{"formula": "Cu1 Hf2 N4 Sc1", "sg": "P6_3/mmc", "xc": "DFT (r2SCAN)", "magnetization M [Bohr magnetons per atom]": 0.00}
{"formula": "K2Sn2O3", "sg": "I213", "xc": "hybrid DFT (HSE06)", "computed energy gap [eV]": 1.85}
{"formula": "La3WO7", "sg": "P21/m", "xc": "r2SCAN+U", "magnetization M [Bohr magnetons per atom]": 0.00}
{"formula": "Y3Au4Zn2", "sg": "Amm2", "xc": "DFT (r2SCAN)", "formation enthalpy [eV/atom]": -0.80}